## RhPt8Ga6 (space group R-3)
r2SCAN results
Rh-site Vzz: -2.06 ×10²¹ V/m²
asymmetry parameter of the electric field gradient at Rh: 0.00
Ga-site Vzz: 2.06 ×10²¹ V/m²
asymmetry parameter of the electric field gradient at Ga: 0.34
magnitude of e²qQ/h at the Ga site: 8.52 MHz
highest-frequency Ga NQR line: 4.34 MHz

## Ag4Ru6O19 (space group No. 197)
HSE06 results
theoretical E_gap: 0.0 eV

## RuIr3Cu2B3 (space group No. 38)
r2SCAN results
B 2p electron count per atom (filled states): 2.4
band center ε_2p − EF of occupied B states: -4.95 eV

## CsLiUBr6 (space group No. 163)
HSE06 results
size of the largest magnetic moment inside any uranium atomic sphere: 1.94 μ_B